Computed values

orthorhombic cadmium orthoborate (Cd3(BO3)2) in Pnnm, (011) slab, terminated by O over CdO by r²SCAN → outward relaxation of surface O atoms relative to the slab center -0.19 Å